Q: What does PBEsol give for orthorhombic TiRu2NbO8 (Cmmm)?
A: The density of states within about 0.4 eV of the Fermi energy is 0.530 states/eV per atom and the spin polarization near the Fermi level is -14.12 %.

Q: What does PBE give for Ta3VC4 (P21/m) (-2% biaxial strain in the (001) plane)?
A: The density of states within about 0.4 eV of the Fermi energy is 0.368 states/eV per atom.

Task: estimate the PBEsol result for Zr3Ta3Al2C4 (P3m1) (on the lattice of Ti3Ta3Al2C4).
Answer: density of states within about 0.4 eV of the Fermi energy 0.335 states/eV per atom

Q: What does PBEsol give for Ca3Zn4As4 (Immm) (at 5 GPa)?
A: The density of states within about 0.4 eV of the Fermi energy is 0.179 states/eV per atom.

Task: estimate the PBE+D3(BJ) result for hexagonal La5In3 (P63/mcm) (remark: doubtful: it relaxed to a cell whose proportions differ from the given one's by over 8%).
Answer: density of states within about 0.4 eV of the Fermi energy 1.425 states/eV per atom

Q: What does RPBE give for B2 MnZn (Pm-3m) (+1.6% biaxial strain in the (001) plane, other dimensions held)?
A: The density of states within about 0.4 eV of the Fermi energy is 0.551 states/eV per atom, the highest spin magnetic moment among all atomic sites is 3.817 Bohr magnetons, the elastic strain energy is 1.838 meV per atom and the mean in-plane stress σ∥ (positive = tensile) is 1.627 GPa.
As measured, unstrained Mn0.50Zn0.50 (alloy, β1, CsCl type, Pm-3m) has an ordered moment of 3.4 μB (for Mn, canted, total Mn moment, neutron diffraction).

Task: estimate the PBE result for Rh3Te8 (R-3) (-2.25% uniaxial strain along [1-100]).
Answer: density of states within about 0.4 eV of the Fermi energy 0.337 states/eV per atom

Task: estimate the WC result for trigonal ZrTa3Nb4N8 (P3m1) (pressurized to 12 GPa).
Answer: density of states within about 0.4 eV of the Fermi energy 0.222 states/eV per atom

Q: What does WC give for orthorhombic Pt10GaAlP2 (Pmmm)?
A: The density of states within about 0.4 eV of the Fermi energy is 0.203 states/eV per atom.

Q: What does PBEsol give for monoclinic SiSn (Cm) (remark: doubtful)?
A: The density of states within about 0.4 eV of the Fermi energy is 0.435 states/eV per atom.

Q: What does PBE give for trigonal Zr3Mo2AlN6 (P3m1) (+3% [0001] uniaxial strain)?
A: The density of states within about 0.4 eV of the Fermi energy is 0.344 states/eV per atom.

Q: What does PBEsol give for tetragonal WFeCu2Sb2 (P4mm) (remark: doubtful: the average over energy may be far from the value at the Fermi level itself, and can even change the other way)?
A: The density of states within about 0.4 eV of the Fermi energy is 0.722 states/eV per atom.